Calculated properties

Mo(110) (bare) versus SiOCH, represented by methylated amorphous SiO2 with 2.8 Si–CH3 and 1.4 OH per nm², initial uptake of MoCl5 with no inhibitor, precursor pressure of 10 Pa by transition-state theory on optB88-vdW//r²SCAN+rVV10 (no better than guessing on published processes) (remark: r2SCAN+rVV10 missed its lab check on sticking probabilities; first steps on ideal surfaces, not a film's selectivity; one patch of a glass that a learned potential made; the slab may have a lower form; this approach missed its lab check on selectivity; uptake on Mo(110) may be too high) => log10 of the ratio of the uptake rate on Mo(110) to that on SiOCH at 250 °C 2.3, log10 of the ratio of the uptake rate on Mo(110) to that on SiOCH at 400 °C 2.9, log10 of the ratio of the uptake rate on Mo(110) to that on SiOCH at 550 °C 3.2